Compound; Symmetry; System; Functional; Result
dolomite-type MgCdC2O6; -; Mg-site Ga, sublattice concentration 1/4; r2SCAN; substitution energy 5.2 eV
MgZnSnGeO6; R3, No. 146; -; rigid-ion Morse (force field); "Hill-averaged shear modulus GH 77.64 GPa; Hill Young's modulus EH 201.8 GPa; elastic constant C11 331.4 GPa; elastic constant C12 132.2 GPa; elastic constant C13 86.10 GPa; elastic constant C33 261.2 GPa"